Simulation summary

- (101)-oriented α-cristobalite SiO₂ with 4.9 single surface silanol groups per square nanometer, etch step (*O)Si(OH)3 + H2O(g) → *OH + Si(OH)4(g) (H2O breaking the last Si-O back bond, with a neighbouring group of the surface as the proton's relay; once the site has reacted with 2 H2O), 1.63 nm² cell: transition-state theory on HSE06-D3(BJ)//r2SCAN+rVV10 with a CCSD(T) cluster correction (remark: r2SCAN+rVV10 missed its lab check on barriers) log10 of the rate of crossing the barrier in s⁻¹ (from the gas at 1 Torr, per free site, 25 °C) -18.3, log10 of the rate of crossing the barrier in s⁻¹ (from the gas at 1 Torr, per free site, 250 °C) -10.2, log10 of the rate of crossing the barrier in s⁻¹ (from the gas at 1 Torr, per free site, 600 °C) -5.7, log10 of the rate constant of crossing the barrier in s⁻¹ (from the adsorbed state, 25 °C) -17.1, log10 of the rate constant of crossing the barrier in s⁻¹ (from the adsorbed state, 250 °C) -4.7, log10 of the rate constant of crossing the barrier in s⁻¹ (from the adsorbed state, 600 °C) 1.9
- Si(111) terminated with one H per outermost Si atom, etch step (*Si)SiF3 + H2O(g) → *SiH + SiF3(OH)(g) (H2O breaking the last Si-Si back bond; once the site has reacted with 2 HF), 1.15 nm² cell: transition-state theory on ωB97M-V//r2SCAN+rVV10 (remark: r2SCAN+rVV10 missed its lab check on barriers; a lower path may exist) log10 of the rate of crossing the barrier in s⁻¹ (from the gas at 1 Torr, per free site, 25 °C) -23.1, log10 of the rate of crossing the barrier in s⁻¹ (from the gas at 1 Torr, per free site, 250 °C) -12.2, log10 of the rate of crossing the barrier in s⁻¹ (from the gas at 1 Torr, per free site, 600 °C) -6.3, log10 of the rate constant of crossing the barrier in s⁻¹ (from the adsorbed state, 25 °C) -17.0, log10 of the rate constant of crossing the barrier in s⁻¹ (from the adsorbed state, 250 °C) -5.0